When a neutral Se monovacancy (next to 2 Cd, 1 Mg and 1 Zn) in Mg$_{3}$Cd$_{3}$Zn$_{2}$Se$_{8}$ (space group P$\bar{4}$) (32-atom cell) is calculated with r²SCAN, the average outward displacement of the defect's nearest neighbors is -0.189 Å and the greatest distance moved by any host atom is 0.811 Å.